Simulation summary

Compound & Symmetry & Case & Method & Remark & Highest zone-center phonon [cm⁻¹] \\
\hline
Al2 Y1 & P6/mmm & - & DFT (LDA) & without LO-TO splitting & 367 \\
Pd4Si & Cmmm & - & vdW-DF & without LO-TO splitting & 322 \\
Cl6 Ge1 Na2 Pb1 & R3 & - & DFT-r2SCAN & without LO-TO splitting & 267 \\
ordered Hg$_{0.75}$Cd$_{0.25}$S$_{0.5}$Se$_{0.5}$ & Cmm2 & with the lattice vectors of Hg$_3$ZnS$_2$Se$_2$ & PET-OMAD-S (machine-learned potential) & without LO-TO splitting & 288 \\
Al1 Zn8 & I4/mmm & - & DFT-PBEsol & without LO-TO splitting & 236 \\
Hg1 P2 & Pna2$_1$ & - & DFT-r2SCAN & without LO-TO splitting & 463 \\
ordered Sn$_{0.6}$Ge$_{0.2}$Si$_{0.2}$ & R3m & - & DFT-PBEsol & without LO-TO splitting & 353 \\
B2 Cr2 In1 & Cmmm & uniaxial [010] strain of +3% & DFT-PBEsol & without LO-TO splitting & 914 \\